DFT (PBE) gives a nanosheet of ordered GeS1.4Se0.6 (remark: doubtful) an EA of 5.67 eV.
PBE+D3(BJ) predicts that a nanosheet of 4H-tin disulfide in P63mc (4-layer) (remark: doubtful) has an EA of 5.35 eV. In experiments on SnS2 (P-3m1), the electron affinity is 4.2 eV.